First-principles data

When a Mn-on-Si substitution (Mn_{Si}) (site 2 of 2) in 4H-silicon carbide (1/16 substitution) is calculated with DD-r2SCANH, the calculated widest gap near the Fermi level is 0.439 eV, the calculated gap between filled and empty levels is 0.218 eV, the net spin moment of the cell is 3 μB and the largest spin moment on one atom is 3.337 μB. As measured, undoped SiC (4H, P63mc) has a band gap of 3.2 eV (indirect).

When Rb2NaMgF6 in Fm-3m is calculated with WC, the density of states within about 0.4 eV of the Fermi level is 1.435 states/eV per atom.

When AgInGa5 in P4/mmm is calculated with GGA-PBEsol, the density of states within about 0.4 eV of the Fermi level is 0.373 states/eV per atom.

We ran PET-OMAD-S (machine-learned potential) on AuSn4Sb2 in C2/m and found that its bulk modulus is 38 GPa.